Computed values

| crystal | case | functional | remark | result |
|---|---|---|---|---|
| interface-adjacent H interstitial at the coherent Al0.25Ga0.75N/GaN(0001) heterointerface | 2.7 Å into the GaN from interface 1, the Ga face, (0001), of GaN against Al0.25Ga0.75N, bonded to 1 Ga + 1 N at charge +1, bonded to 3 Ga at charge -1 | TASK | one site in one model; shallow levels aren't counted | stable charge with the Fermi level at the VBM of GaN 1 e; stable charge with the Fermi level at the CBM of GaN -1 e |
| gaseous Ag(NH3)⁻ | singlet, in loosely held pieces, anion of: amminesilver | ωB97X-D3(BJ) | - | Hirshfeld charge on the Ag atom -0.87 e |